2H-tungsten(IV) selenide (space group P6<sub>3</sub>/mmc), Br<sub>Se</sub>, 1 in every 16 substituted by MACE-MPA-0+D3(BJ) (machine-learned potential) -> substitutional energy 0.36 eV
Zr<sub>2</sub>N (space group P4<sub>2</sub>/mnm), S<sub>N</sub>, 1 in every 8 substituted by MACE-MPA-0 (machine-learned potential) -> substitutional energy 1.49 eV
SnHfO<sub>4</sub> (space group Pmn2<sub>1</sub>), Pb<sub>Sn</sub>, 1 in every 4 substituted by r2SCAN (remark: doubtful: it includes the strain energy of another functional's geometry) -> substitutional energy 2.83 eV
Sn<sub>3</sub>SiGe<sub>4</sub> (space group Cm), Bi<sub>Sn</sub> (site 1 of 3), 1 in every 12 substituted by r2SCAN (remark: doubtful: it includes the strain energy of another functional's geometry) -> substitutional energy 0.67 eV